DFT results

We ran r2SCAN on monoclinic Ba<sub>5</sub>Mg<sub>4</sub>Au<sub>4</sub> (space group C2/m) (remark: the magnetic order is undecided) and found that its magnetic moment per atom is 0.1 Bohr magnetons per atom.
We ran r²SCAN+rVV10 on orthorhombic La<sub>3</sub>Ni<sub>3</sub>Al (space group Cmcm) and found that its shear modulus μ is 9 GPa and its E-modulus is 27 GPa.
When cubic Ti<sub>2</sub>VPd (space group Fm-3m) is calculated with r2SCAN, the volumetric mass density is 6.81 g/cm³, the formation energy ΔE<sub>cp</sub> relative to the most competing phases is 89 meV/atom, the cohesive energy E<sub>c</sub> is 4.80 eV atom⁻¹ and the D(E<sub>F</sub>) is 0.90 per eV per atom.
We ran r2SCAN on tetragonal LiMgTa<sub>2</sub>N<sub>4</sub> (space group I-4m2) and found that its calculated electronic band gap is 0.0 eV.
We ran r²SCAN+rVV10 on stannite Ag<sub>2</sub>ZnSnTe<sub>4</sub> and found that its ΔE<sub>f</sub> is -0.2 eV atom⁻¹.
When cobalt triphosphide skutterudite is calculated with HSE06, the calculated minimum direct energy gap is 0.58 eV.
When a native Ag interstitial (Ag<sub>i</sub>) in monoclinic Ag<sub>2</sub>CdSnTe<sub>3</sub>S (space group Cm) is calculated with the study of a defect (r²SCAN+rVV10, against HSE06's band edges), the defect formation energy at mid-gap under the most favorable growth conditions is 0.66 eV and the interstitial formation energy at mid-gap (elemental reference) is 0.54 eV.
When hexagonal PaFeAl (space group P-62m) is calculated with r2SCAN, the B<sub>0</sub> is 111 GPa.
When Ag8In8Te15Cl (space group C2) is calculated with HSEsol, the ΔE<sub>f</sub> is -0.4 eV atom⁻¹.
When Se-site Ge (Ge<sub>Se</sub>) in triclinic Cu<sub>2</sub>InAlSeS<sub>3</sub> (space group P1) is calculated with the study of a defect (r²SCAN, against HSE06's band edges), the defect formation energy at mid-gap under the most favorable growth conditions is 2.04 eV and the E<sub>form</sub> (lowest-energy defect site, midgap E<sub>F</sub>, growth conditions favouring the defect) is 2.04 eV.
We ran r2SCAN on trigonal SrGaGeH (space group P3m1) and found that its volume is 19 Å3/atom.
When a (010) slab of orthorhombic Li<sub>2</sub>Ca<sub>6</sub>Tl (space group Fmmm) is calculated with r2SCAN (remark: on (010), N next to Ca, H to Ca and Li), the adsorption energy ΔE<sub>ads</sub> of NH<sub>3</sub> dissociated into neighboring fragments, calculated with r2SCAN is -2.14 eV.
We ran the study of adsorption in HSE06+D4 (starting from r²SCAN's structures) on a (11-20) slab of trigonal NaBaAgH<sub>4</sub> (space group P3m1) and found that its CO adsorption energy (HSE06+D4) is -0.24 eV.
When a single ruthenium impurity atom in trigonal V<sub>2</sub>C (vanadium hemicarbide) (space group P-3m1) is calculated with r2SCAN, the V-site substitutional solution enthalpy of Ru is 0.70 eV, the heat of solution of ruthenium on the vanadium sublattice at the solubility limit is 1.26 eV, the relaxation volume of Ru on the V site is 0.6 Å3 and the Ru–vacancy binding energy for Ru on the V site is 0.82 eV.
When orthorhombic Y<sub>2</sub>ZrN (space group Immm) is calculated with r2SCAN, the magnetic moment per atom is 0.0 Bohr magnetons per atom.
Measurements on HfTiO4 (orthorhombic, Pbcn) find an optical gap of 3.42 eV (nanostructure, nanocrystalline sputtered film, allowed indirect transition, optical transmission). When orthorhombic HfTiO<sub>4</sub> (hafnium titanate) (space group P2<sub>1</sub>2<sub>1</sub>2) is calculated with HSE06, the calculated electronic band gap is 4.4 eV.
We ran RPBE on a (0001) slab of hexagonal Ba<sub>2</sub>CuZn (space group P6<sub>3</sub>/mmc) and found that its H adsorption energy (RPBE) is -0.35 eV.
When Ca2Ni3Si2 (space group Pmma) is calculated with r2SCAN, the volumetric mass density is 4.31 g/cm³, the formation energy ΔE<sub>cp</sub> relative to the most competing phases is 8 meV/atom, the cohesive energy E<sub>c</sub> is 4.48 eV atom⁻¹ and the D(E<sub>F</sub>) is 0.58 per eV per atom.
When hexagonal Gd<sub>3</sub>CdAlS<sub>7</sub> (space group P6<sub>3</sub>) is calculated with r2SCAN, the volume is 22 Å3/atom.
When tetragonal CuAg (space group P4/mmm) is calculated with r2SCAN, the shear modulus μ is 38 GPa and the E-modulus is 104 GPa.
We ran HSE06, as a correction to r²SCAN+U+rVV10 on a (11-22) slab of trigonal NaNiIO<sub>6</sub> (space group P312) and found that its ionization potential from the HSE06 hybrid functional is 8.62 eV and its E<sub>vac</sub> − E<sub>CBM</sub> (HSE06, most stable face) is 5.44 eV.
We ran r2SCAN on a (101) slab of tetragonal BaMg<sub>2</sub>F<sub>6</sub> (space group P4/mmm) and found that its surface energy γ is 0.5 J/m^2.
We ran r2SCAN on interstitial N in SiO2 (space group I-42d) and found that its M<sub>tot</sub>(host cell + one N atom) − M<sub>tot</sub>(host cell) is 1 μ_B.
We ran HSE06 on BiTeO4 (space group Cc) and found that its calculated electronic band gap is 3.8 eV.